| crystal | symmetry | method | remark | B/G | vl [km s⁻¹] | vt [km s⁻¹] | mean sound velocity vm [km s⁻¹] | T_Debye [K] | κL,min [W m⁻¹ K⁻¹] |
|---|---|---|---|---|---|---|---|---|---|
| Ta10Ge6C | P-31m | DFT-r2SCAN | metallic, and in good metals electrons carry most of the heat | 1.94 | 5.13 | 2.84 | 3.16 | 376 | 0.96 |
| MnPd3Ge2 | Pnma | DFT-r2SCAN | metallic, and in good metals electrons carry most of the heat | 2.83 | 4.67 | 2.29 | 2.57 | 310 | 0.84 |